According to PBEsol, a (100)-oriented In2O3 surface [C2/m] (slab thickness = 11.6 Å) has a valence band maximum below the vacuum level of 6.43 eV. In the lab, In2O3 (Ia-3) shows an ionisation energy of 8.15 eV.
According to PBEsol+D3(BJ), a two-dimensional (2D) nanosheet of tetradymite-type Sb2SeTe2 [R-3m] (2L) has a valence band maximum below the vacuum level of 4.77 eV.
According to PBEsol+D3(BJ), the (110) surface of zinc-blende CdTe [F-43m] (9.4 Å film) has a valence band maximum below the vacuum level of 5.36 eV. Measurements on it find an ionisation energy of 5.78 eV ((110) face, photothreshold).
At the PBEsol level, a (110)-oriented rock-salt PbSe surface [Fm-3m] (slab thickness = 8.6 Å) shows a valence band maximum below the vacuum level of 4.66 eV.
At the PBE+D3 level, a two-dimensional (2D) nanosheet of InSe [R3m] (3L) shows a valence band maximum below the vacuum level of 5.48 eV.
According to PBEsol, the (110) surface of Mg2CdZnO4 [P4mm] (8.8 Å film) has a valence band maximum below the vacuum level of 4.85 eV.
According to PBE0@PBE, the (100) surface of matlockite-type BaFCl [P4/nmm] (6.5 Å film) has a valence band maximum below the vacuum level of 7.16 eV.
At the PBE+D3(BJ) level, a two-dimensional (2D) nanosheet of W2MoS5Te [Cm] (2L) (remark: doubtful) shows a valence band maximum below the vacuum level of 5.65 eV.